Calculated properties

LAK on r²SCAN geometries run on amorphous InGaZnO4 of low density (5.53 g/cm³), O atom (neighbours Ga at 1.84 Å (which has 4 O), Ga at 1.88 Å (4 O), Zn at 1.99 Å (4 O); 2.56 Å from the defect) at an O vacancy holding one H (charge +1; as H on metal; the missing O was bonded to 1 In, 1 Ga and 1 Zn; nearest metals Zn at 1.9 Å, In at 2.1 Å, Ga at 2.7 Å, Zn at 3.4 Å and Zn at 3.4 Å) (remark: such values missed their lab check; a learned potential made the glass; includes a lasting rearrangement of the glass) finished: quadrupole coupling C_Q of ¹⁷O = 5.02 MHz, field-gradient asymmetry η = 0.10